DFT results

Cu2MnCl4 in I-4 by HSE06 → formation energy from the elements -1.03 eV/atom
SnGe9Si2 in P-4m2 by vdW-DF-cx (remark: doubtful: it includes the strain energy of another functional's geometry) → formation energy from the elements 0.04 eV/atom
NiIrFe4Si2 in P-4m2 by HSE06 (remark: doubtful: it includes the strain energy of another functional's geometry) → formation energy from the elements -0.35 eV/atom
In2AlGa3Hg2 in Immm by r²SCAN → formation energy from the elements 0.12 eV/atom
NbTaCs6Se8 in P-43m by GGA-PBEsol → formation energy from the elements -1.10 eV/atom
Al3As2Sb in P-3m1 by HSE06 (remark: doubtful: it includes the strain energy of another functional's geometry) → formation energy from the elements -0.20 eV/atom
Sc8C2N2Se3S in C2/m by r²SCAN → formation energy from the elements -1.73 eV/atom
HfPo in Fm-3m by r2SCAN+SOC → formation energy from the elements 0.42 eV/atom